| crystal | functional | remark | separation energy [J/m²] |
|---|---|---|---|
| (101)[010] symmetric tilt GB in C11b-structured MoSi2 | RPBE | not checked against measurements; the cut leaves faces that lie above the crystal's plain ones | 4.22 |
| Σ73 (981)[-111] symmetric tilt grain boundary in fcc Cu | DFT-r2SCAN | not checked against measurements; a lower structure may exist; the work of separation may be too high; may not be converged; may depend on the cell's size | 3.22 |
| the Σ21 (541)[-111] symmetric tilt grain boundary in fcc Ag | DFT-PBEsol | not checked against measurements; may depend on the cell's size | 1.83 |
| (43-72) twin boundary in ruthenium with the hexagonal close-packed structure | DFT-PBEsol | not checked against measurements | 5.47 |
| the Σ3 (77-5)/(-1 -1 11)[1-10] asymmetric tilt grain boundary in fcc Al | DFT-r2SCAN | not checked against measurements | 1.62 |
| Σ5 (001) twist grain boundary in CsCl-type RhAl | RPBE | not checked against measurements | 2.80 |
| the (21-34) twin boundary in hcp Os | DFT-PBEsol | not checked against measurements | 5.97 |
| Σ73 (1 1 12)[1-10] symmetric tilt grain boundary in bcc Ta | RPBE | not checked against measurements | 3.98 |
| Re (hcp) bicrystal with a (10-11) symmetric tilt boundary, rotation axis [1-210] | DFT-PBEsol | not checked against measurements | 7.05 |
| Σ65 (810)[001] symmetric tilt grain boundary in diamond-cubic Si | DFT-r2SCAN | not checked against measurements | 2.54 |
| fcc Au Σ3 (55-1)/(117) [1-10] asymmetric tilt grain boundary | RPBE | not checked against measurements | 1.06 |
| Σ57 (445)[1-10] symmetric tilt grain boundary in fcc Ir | DFT-r2SCAN | not checked against measurements | 3.98 |